DFT results

At the LAK on r2SCAN geometries level, a Zn atom (bonded to 4 O; to 5 O without the defect; 3.62 Å from the defect) at an O vacancy (charge 0; the missing O was bonded to 1 In, 1 Ga and 1 Zn; nearest metals Ga at 1.4 Å, Zn at 1.5 Å, In at 2.8 Å, Ga at 3.3 Å and Zn at 3.5 Å) in a-In–Ga–Zn–O with cation ratio In:Ga:Zn = 1:1:4 (remark: such values missed their lab check; a learned potential made the glass) shows a C_Q (e²qQ/h) of ⁶⁷Zn of -8.6 MHz.

At the r2SCAN with semicore states level, a Zn atom (bonded to 4 O at 1.88 to 2.06 Å) in a-In–Ga–Zn–O with cation ratio In:Ga:Zn = 1:3:2 (defect-free, melt-quenched sample 2) (remark: such values missed their lab check; a learned potential made the glass) shows a C_Q (e²qQ/h) of ⁶⁷Zn of -27.8 MHz.

According to r2SCAN meta-GGA, a Zn atom (bonded to 4 O at 1.90 to 2.03 Å) in gallium zinc oxide (amorphous, 2 Ga per 1 Zn) (defect-free, melt-quenched sample 1) (remark: such values missed their lab check; a learned potential made the glass) has a C_Q (e²qQ/h) of ⁶⁷Zn of 31.7 MHz and an EFG tensor asymmetry of 0.48.

At the HSE06 on r2SCAN geometries level, a Zn atom (bonded to 5 O; 3.93 Å from the defect) at an O vacancy (charge 0; the missing O was bonded to 1 In, 1 Ga and 2 Zn; nearest metals Ga at 1.8 Å, In at 2.3 Å, Zn at 2.5 Å, Zn at 2.5 Å and Zn at 3.2 Å) in a-InGaZnO4 (remark: such values missed their lab check; a learned potential made the glass; the sign means little, as η is near 1) shows a C_Q (e²qQ/h) of ⁶⁷Zn of -15.7 MHz.

At the LAK on r2SCAN geometries level, a Zn atom (bonded to 3 O; to 4 O without the defect; 1.57 Å from the defect) at an O vacancy holding one H (charge -1; as H on metal; the missing O was bonded to 1 Ga and 2 Zn; nearest metals Zn at 1.6 Å, Ga at 1.6 Å, Zn at 2.2 Å, Zn at 2.6 Å and In at 3.3 Å) in a-In–Ga–Zn–O with cation ratio In:Ga:Zn = 2:1:1 (remark: such values missed their lab check; a learned potential made the glass; the structure isn't a minimum in HSE06; it may ionize in a larger cell; metals trap two of the electrons, and in HSE06 such forms are almost never as stable as charge +1) shows a C_Q (e²qQ/h) of ⁶⁷Zn of 30.3 MHz.

According to r2SCAN meta-GGA, a Zn atom (bonded to 4 O; 3.92 Å from the defect) at interstitial H (charge -1; as a hydroxyl; nearest metals In at 2.3 Å, In at 2.4 Å, In at 2.4 Å, In at 2.8 Å and In at 2.9 Å) in amorphous In-Ga-Zn oxide (In:Ga:Zn = 3:1:2) (remark: such values missed their lab check; a learned potential made the glass; it may ionize in a larger cell; metals trap two of the electrons, and in HSE06 such forms are almost never as stable as charge +1) has a C_Q (e²qQ/h) of ⁶⁷Zn of -20.1 MHz and an EFG tensor asymmetry of 0.79.

At the r2SCAN with semicore states level, a Zn atom (bonded to 4 O at 1.94 to 2.04 Å) in indium zinc oxide (amorphous, 1 In per 3 Zn) (defect-free, melt-quenched sample 2) (remark: such values missed their lab check; a learned potential made the glass) shows a C_Q (e²qQ/h) of ⁶⁷Zn of 15.0 MHz.

At the r2SCAN meta-GGA level, a Zn atom (bonded to 5 O; 2.21 Å from the defect) at an O vacancy (charge +2; the missing O was bonded to 2 In and 2 Zn; nearest metals Zn at 2.2 Å, In at 2.4 Å, In at 2.5 Å, Zn at 2.7 Å and Ga at 3.4 Å) in a-In–Ga–Zn–O with cation ratio In:Ga:Zn = 3:1:1 (remark: such values missed their lab check; a learned potential made the glass) shows a C_Q (e²qQ/h) of ⁶⁷Zn of 24.3 MHz and an EFG tensor asymmetry of 0.89.

At the HSE06 on r2SCAN geometries level, a Zn atom (bonded to 4 O at 1.95 to 2.33 Å) in gallium zinc oxide (amorphous, 1 Ga per 5 Zn) (defect-free, melt-quenched sample 2) (remark: such values missed their lab check; a learned potential made the glass) shows a C_Q (e²qQ/h) of ⁶⁷Zn of 32.5 MHz.

At the LAK on r2SCAN geometries level, a Zn atom (bonded to 4 O; 3.33 Å from the defect) at an O vacancy holding two H (charge +2; as one H on metal and a hydroxyl; the missing O was bonded to 1 Ga and 3 Zn; nearest metals Ga at 1.9 Å, Zn at 1.9 Å, Zn at 2.1 Å, Zn at 2.8 Å and Zn at 3.3 Å) in gallium zinc oxide (amorphous, 1 Ga per 2 Zn) (remark: such values missed their lab check; a learned potential made the glass; the sign means little, as η is near 1) shows a C_Q (e²qQ/h) of ⁶⁷Zn of 17.1 MHz.

According to r2SCAN meta-GGA, a Zn atom (bonded to 4 O at 1.92 to 2.06 Å) in a-In–Ga–Zn–O with cation ratio In:Ga:Zn = 2:1:2 (defect-free, melt-quenched sample 3) (remark: such values missed their lab check; a learned potential made the glass) has a C_Q (e²qQ/h) of ⁶⁷Zn of 19.7 MHz and an EFG tensor asymmetry of 0.84.

At the HSE06 on r2SCAN geometries level, a Zn atom (bonded to 4 O; 3.38 Å from the defect) at an O vacancy (charge 0; the missing O was bonded to 3 In; nearest metals In at 1.8 Å, In at 1.9 Å, In at 2.3 Å, Zn at 3.1 Å and Zn at 3.2 Å) in indium zinc oxide (amorphous, 1 In per 5 Zn) (remark: such values missed their lab check; a learned potential made the glass) shows a C_Q (e²qQ/h) of ⁶⁷Zn of 26.1 MHz.